the trigonal Rb2PtC2(11-20) surface in P-3m1 (11.0 Å film) was studied in DFT-PBE, where its surface energy equals 0.3 J/m².
Within DFT (r2SCAN), the (100) surface of cubic GeTe in Fm-3m (17.9 Å film) (remark: doubtful: it includes the strain energy of another functional's geometry) is found to have a surface energy of 0.1 J/m².
Within MACE-MPA-0 (machine-learned potential), the cubic Ag2O(111) surface (8.3 Å film) is found to have a surface energy of 0.5 J/m².
Within DFT (LDA), the tetragonal Bi2O2Se(101) surface in I4/mmm (3.7 Å film) (remark: doubtful: it includes the strain energy of another functional's geometry) is found to have a surface energy of 0.5 J/m².
The (110) surface of MoSi2-type Ti2Zn in I4/mmm (10.6 Å film) was studied in DFT-PBE, where its surface energy equals 1.9 J/m².
The (11-20) surface of BaAu2 in P6/mmm (12.0 Å film) was studied in PET-OMat-S (machine-learned potential), where its surface energy equals 0.5 J/m².
Within vdW-DF, the (001) surface of rutile TiO2 in P42/mnm (4.5 Å film) (remark: doubtful: it includes the strain energy of another functional's geometry) is found to have a surface energy of 2.0 J/m². In experiments on TiO2 (rutile, P42/mnm), the mean surface energy is 2.2 J/m² (calorimetry).
Within DFT-PBE, the C16 Al2Cu(101) surface (7.6 Å film) is found to have a surface energy of 1.1 J/m².
Within PBE+D3(BJ), the rhombohedral Sn4C3Ge(11-20) surface in R3m (9.4 Å film) (remark: doubtful: it includes the strain energy of another functional's geometry) is found to have a surface energy of 1.2 J/m².
Within DFT-PBEsol, the ε-Cu3Sn(100) surface in Pmmn (8.5 Å film) is found to have a surface energy of 1.1 J/m².
Within DFT-PBE, the zinc-blende ZnS(110) surface in F-43m (5.7 Å film) (remark: doubtful: it includes the strain energy of another functional's geometry) is found to have a surface energy of 0.4 J/m².
Within DFT (r2SCAN), the tetragonal NbNiAl2(100) surface in I-4m2 (3.8 Å film) (remark: doubtful: it includes the strain energy of another functional's geometry) is found to have a surface energy of 1.8 J/m².